Computed values

Calculations on Sr₂Zr₂O₃S₃ [Pmmm] with DFT-PBE yield a calculated E_g (direct) of 1.104 eV.

With DFT-PBEsol, we obtain for ordered Ta₀.₅Nb₀.₅Sb [P1] (56% unlike-species pairs, P1 ordering) a formation energy per atom of -0.11 eV atom⁻¹.

With PBE+D3(BJ), we obtain for antiperovskite Ca3PbO [Pm-3m] a v_L (polycrystal) of 4.843 km s⁻¹, an isotropic aggregate V_S of 3.083 km s⁻¹ and an elastic-constant Debye temperature T_D of 356.4 K.

With GW (G0W0@PBE), we obtain for zinc monoselenide (under biaxial strain of +3% in the (001) plane, other dimensions fixed) a calculated E_g (direct) of 2.012 eV. In experiments on ZnSe (F-43m), the band gap is 2.7 eV (p-type).